Computed values

actinium palladium phosphide (AcPdP) (space group P6̄m2)
functional: r²SCAN
computed band gap: 0.0 eV